Computed values

Crystal; Symmetry; Case; Functional; Remark; Result; experiment
La4Si2O7Te3; I41/amd; -; r²SCANh; -; "computed minimum direct energy gap 2.79 eV; computed band-gap energy (incl. SOC) 2.63 eV; density 6.06 g/cm3; energy relative to the most stable decomposition products 58 meV/atom"; -
CsCuS₄Si; I4/mcm; -; DFT-r2SCAN; -; K_0 14 GPa; -
MnO₄SiV; Imma; -; r²SCAN+U; -; ΔH_f -2.54 eV/atom; -
Na₂W₂O₇ (sodium ditungstate); Cmce; -; DFT-r2SCAN; without LO-TO splitting; top zone-centre optical mode 985 cm⁻¹; -
CaCo₂O₄; P2/m; -; DD-r²SCANH; -; energy by which the lowest direct gap exceeds the band gap with the DD-r2SCANH functional 0.10 eV; -
MgBeSiO4; Pnma; -; DFT-r2SCAN; -; low-frequency dielectric constant 8.2; -
Bi₂O₂Te (bismuth oxytelluride); I4/mmm; -; DFT-r2SCAN; -; "electron-phonon coupling strength calculated with r2SCAN for 0.1 added electrons per atom 0.68; r2SCAN logarithmically averaged phonon energy ħω_log with 0.1 added electrons per atom 12.3 meV; anisotropic T_c at a doping of 0.1 electrons per atom (r2SCAN) 4.2 K; r2SCAN-calculated critical temperature for superconductivity at an electron doping level of 0.1 per atom 4.1 K"; -
Al₄GeSnTe₂; I4̄2m; -; r²SCAN+rVV10; -; ΔH_f -0.18 eV/atom; -
CsHf₂Ni₃ScTe₆; P31m; temperature: 300; Boltzmann equation in PET-MAD, on a structure that the potential relaxed and DFT didn't; -; "Tr(κ_L)/3 at 300 K (BTE, ML interatomic potential) 1.04 W m-1 K-1; largest principal value of the lattice thermal conductivity tensor at 300 K (machine learning interatomic potential, phonon BTE) 1.48 W m-1 K-1; LTC in the most thermally resistive direction at 300 K from the phonon Boltzmann equation with MLIP force constants 0.15 W m-1 K-1; lattice thermal conductivity anisotropy ratio κ_max/κ_min at 300 K (BTE, machine-learned potential) 9.81; mean lattice contribution to the thermal conductivity at 300 K with all elements monoisotopic (Boltzmann equation, machine-learnt potential) 1.05 W m-1 K-1; MLIP-predicted mean relative line width of the phonon modes at 300 K from the Peierls-Boltzmann equation 2.10 %"; -
OsReRu; Cmcm; -; DFT-r2SCAN; -; "density 18.83 g/cm3; energy relative to the most stable decomposition products -3 meV/atom; atomization energy per atom 7.42 eV/atom; total DOS at the Fermi energy 0.61 per eV per atom"; -
WSi₂ (tungsten disilicide); Cccm; -; DFT-r2SCAN; -; "shear modulus μ 196 GPa; elastic modulus 461 GPa"; WSi2 (I4/mmm): shear modulus = 204 GPa, Young's modulus = 468 GPa
Se₄Y₃; Cmmm; -; r²SCAN+rVV10; -; net magnetization 0.00 μ_B/atom; -